Simulation summary

* Ca₃NiAl₃Si₂ in P6̄2m, no. 189, (101̄0) surface, d_slab = 17.7 Å: PET-OMat-S (machine-learned potential) surface energy σ 1.0 J m-2
* NiCuTe in F4̄3m, no. 216, (110) surface, d_slab = 4.1 Å: r2SCAN (remark: doubtful: it includes the strain energy of another functional's geometry) surface energy σ 0.8 J m-2
* HgZn2Te3 in Imm2, (010) surface, 19.7 Å film: HSE06 surface energy σ 0.3 J m-2
* Nb₂RuSi₂ in P4/mbm, no. 127, (100) surface, d_slab = 12.1 Å: r2SCAN+rVV10 surface energy σ 3.0 J m-2
* Zr3RuO in Cmcm, (110) surface, 12.6 Å film: vdW-DF (remark: doubtful: it includes the strain energy of another functional's geometry) surface energy σ 1.8 J m-2
* CaMg₂P₂O₈ in P3̄, no. 147, (101̄1) surface, d_slab = 11.5 Å: PBEsol surface energy σ 0.5 J m-2
* Cd₃S₂Se in Fdd2, no. 43, (010) surface, d_slab = 6.3 Å: SevenNet-l3i5 (machine-learned potential) surface energy σ 0.3 J m-2
* CaZnGa3 in I4mm, (100) surface, 8.3 Å film: HSEsol (remark: doubtful: it includes the strain energy of another functional's geometry) surface energy σ 1.0 J m-2
* Co₅Pd in P3̄m1, no. 164, (112̄0) surface, d_slab = 7.6 Å: MEAM (force field) surface energy σ 2.1 J m-2
* Cd₃HgS₃Se in Cm, no. 8, (010) surface, d_slab = 6.3 Å: MACE-MPA-0 (machine-learned potential) surface energy σ 0.3 J m-2
* Ca₄Pt₃ in R3̄m, no. 166, (101̄1) surface, d_slab = 8.3 Å: WC (remark: doubtful: it includes the strain energy of another functional's geometry) surface energy σ 0.9 J m-2
* MoAl in Fd3̄m, no. 227, (110) surface, d_slab = 6.5 Å: r2SCAN surface energy σ 2.2 J m-2
* Rh₄Co in C2/m, no. 12, (001) surface, d_slab = 11.2 Å: LDA (remark: doubtful: it includes the strain energy of another functional's geometry) surface energy σ 3.1 J m-2
* UPtAl in P6̄2m, no. 189, (101̄0) surface, d_slab = 5.9 Å: LDA (remark: doubtful: it includes the strain energy of another functional's geometry) surface energy σ 2.0 J m-2
* HfZr₂Cr₂N₅ in C2/m, no. 12, (010) surface, d_slab = 8.9 Å: PBEsol surface energy σ 1.3 J m-2
* cadmium cyanamide in I4̄2d, no. 122, (110) surface, d_slab = 10.3 Å: WC surface energy σ 0.3 J m-2